## SrSiO3 (P-1), Er on Sr's site, site 2i at 0.08 0.41 0.34, in the growth that favours it most
r2SCAN with HSE06 band edges results
ΔH_f (E_F = E_VBM + E_g/2): -1.09 eV

## aluminium nitride (P42/mnm, No. 136), Be substitutional on Al
r2SCAN with HSE06 band edges results
remark: further charges may be stable
zero-phonon energy for electron capture at a centre of charge 0: 3.66 eV
Franck–Condon shift for electron capture at charge 0: 1.03 eV
average phonon energy for electron capture in charge state 0: 67 meV
S (Huang–Rhys, lower bound) for e⁻ capture at q = 0: 15.4
classical barrier for nonradiative electron capture in the 0 charge state: 1.67 eV
peak emission energy E_em for electron capture at charge 0 (if radiative): 2.63 eV

## Ca3SeS2 (P-3m1, No. 164), Li substitutional on Ca, Wyckoff position 2d (1/3, 2/3, 0.33), most favorable growth conditions for the defect
r2SCAN with HSE06 band edges results
remark: further charges may be stable
ΔH_f (E_F = E_VBM + E_g/2): 0.11 eV

## HfZrO4 (P21), (001) surface, ending in O over O and Zr, from the bulk band edges
r²SCAN results
VBM depth below vacuum: 7.8 eV

## YBiV2O8 (I-4m2, No. 119), neutral Bi vacancy defect, bismuth-rich environment
r²SCAN results
formation energy: 8.4 eV

## BiS2 (C2/m), (001) surface, ending in S over Bi, from the bulk band edges
HSE06 results
VBM depth below vacuum: 5.3 eV

## Ge2O3(SO4) (Pmn21, No. 31)
r2SCAN+rVV10 results
ΔE_hull: 106 meV atom⁻¹
energy of cohesion: 4.66 eV atom⁻¹
mass per unit volume: 3.42 g/cm3

## SrCaTeSe (R3m, No. 160), Te vacancy defect
r2SCAN+rVV10 with HSE06 band edges results
remark: further charges may be stable
luminescence band width at 300 K for capture of an electron by the defect with charge +2: 0.36 eV